Calculated properties

single adatom of Co on Cu(111) with one quarter of its top-layer sites taken by Pb / r²SCAN+rVV10 (remark: the added element's arrangement is assumed) / shortest distance to an Cu atom at the transition state of the lowest-barrier hop 2.25 Å / perpendicular height at the transition state for the most favourable hop, referenced to the clean surface's highest atom 1.02 Å / q_Bader at the saddle point of the easiest hop 0.21 e / magnitude of the adatom's Hirshfeld magnetic moment (spin only) at the easiest hop's transition state 2.07 Bohr magnetons